Compound, Symmetry, Case, Method, Lattice constant a [Å], Lattice constant c [Å], Density [g/cm³], Mean distance to the nearest neighbour [Å], Shortest distance from O to its first shell of neighbours [Å], Longest distance from O to its first shell of neighbours [Å]
GaInO3, R3c, ε_biax = -1.5% in the (0001) plane, PBEsol, 5.188, 14.00, 7.099, 1.966, 1.933, 2.241